Simulation summary

formula, symmetry, case, theory, remark, result
wolframite-type O4ScTa, -, "As substitutional on O (next to 2 Sc and 1 Ta), 1 in 16", HSE06, -, a-axis lattice constant 5.114 Å; lattice parameter b 6.087 Å; unit-cell parameter c 5.053 Å; average nearest-neighbor distance at the 3-coordinate dopant site 2.615 Å; change in cell volume per atom 9.790 %
Na4AgI5, R-3m, "neutral Na vacancy (site 2 of 2), 30-atom cell, from the pure elements", HSE06, doubtful: it includes the strain energy of another functional's geometry, E_f 3.7 eV
CoPtTiW, Pmmm, "Ta substitutional on Ti, 1 in 8", HSE06, -, N(E) within ~0.4 eV of EF 0.593 states/eV per atom
Hf2N2O(010) slab, P2_1/m, 3.4 Å film, r2SCAN+rVV10, -, ionization potential 5.1 eV